According to HSE06, a (10-11)-cut slab of Au3SnBi3 (approximately 14 Å thick, indexed in the ordered unit cell, with As on the outermost Bi sites) (remark: doubtful) has a DOS within ~0.2 eV of EF of 0.313 states/eV per atom. According to TM, tetragonal Ta2Nb2Mn (#139) has a DOS within ~0.2 eV of EF of 0.824 states/eV per atom. At the HSE06 level, the (10-10) hexagonal Y2Co3Ge surface (#194) (slab thickness = 13.4 Å) shows a DOS within ~0.2 eV of EF of 0.289 states/eV per atom, a spin polarization near the Fermi level of 33.56 % and a highest spin moment of any atom of 1.884 μB. According to HSE06, the (0 1 0) orthorhombic Ta5Ru6Pt surface (#71) (slab thickness = 10.2 Å) has a DOS within ~0.2 eV of EF of 0.335 states/eV per atom. According to PBEsol, a (110)-cut slab of WIr (~8 Å thick ({100} of the parent cubic lattice)) has a DOS within ~0.2 eV of EF of 0.924 states/eV per atom. According to PBEsol, the (100) surface of Pd2Al (I4/mmm) (13.2 Å film) (remark: doubtful) has a DOS within ~0.2 eV of EF of 0.398 states/eV per atom. According to BEEF-vdW, monoclinic W2Mo2Co (#8) has a DOS within ~0.2 eV of EF of 0.892 states/eV per atom, a spin polarization near the Fermi level of -12.10 % and a highest spin moment of any atom of 1.435 μB. At the HSE06 level, the (0 0 1) tetragonal Hf2Sb surface (#139) (slab thickness = 18.9 Å) shows a DOS within ~0.2 eV of EF of 0.888 states/eV per atom. At the HSE06 level, the (11-20) surface of Cu4Al3 (R3m) (5.4 Å film) shows a DOS within ~0.2 eV of EF of 0.323 states/eV per atom. According to HSE12s, a (101) film of Nb2Pt (about 12 Å thick, with Hf for the outermost Nb) has a DOS within ~0.2 eV of EF of 0.820 states/eV per atom. At the PBEsol level, tetragonal HfZr2Cu (#123) shows a DOS within ~0.2 eV of EF of 0.794 states/eV per atom, a ⟨vF⟩ of 2.915 10⁵ m/s, an arithmetic mean of the Voigt and Reuss shear moduli of 49.02 GPa, a VRH-averaged elastic modulus E of 128.9 GPa, a C11 of 186.7 GPa and a C12 of 63.81 GPa. According to optB88-vdW, tetragonal TaNbMo2 (#123) has a DOS within ~0.2 eV of EF of 0.605 states/eV per atom and a ⟨vF⟩ of 7.356 10⁵ m/s. According to r2SCAN+D3(BJ)-ATM, the (10-10) surface of MgRh3In2 (P-3m1) (11.6 Å film) has a DOS within ~0.2 eV of EF of 0.392 states/eV per atom. At the PBEsol level, a (10-10)-cut slab of Ag2CrO2 (thickness ≈ 10 Å, Na substituted for the outermost Ag) shows a DOS within ~0.2 eV of EF of 0.347 states/eV per atom, a spin polarization near the Fermi level of 71.25 % and a highest spin moment of any atom of 2.386 μB. At the r2SCAN+D3(BJ) level, monoclinic Nb2WS4Se2 (#8) shows a DOS within ~0.2 eV of EF of 0.617 states/eV per atom. At the r²SCAN level, the (11-20) rhombohedral Hf2AsP surface (#160) (slab thickness = 5.5 Å) shows a DOS within ~0.2 eV of EF of 0.419 states/eV per atom.